Calculated properties

Calculations on [Mn(C3H4N2)(OH)(H2O)4]+ in aqueous media (distorted octahedral, sextet, ligand bound by 1 ring N, protonated at ring N; ligand, in any protonation state: imidazole) with ωB97M-V/SMD//B3LYP-D4 with no outer waters yield an intrinsic atomic orbital (IAO) charge of the Mn atom of 1.43 e, an intrinsic atomic orbital charge on the imidazole ligand of 0.13 e, a net IAO charge on coordinated hydroxide of -0.73 e, an IAO group charge averaged over the water ligands of 0.04 e, a charge of the most positive hydrogen atom in the intrinsic atomic orbital basis of 0.433 e and an integrated spin density on Mn of 4.80.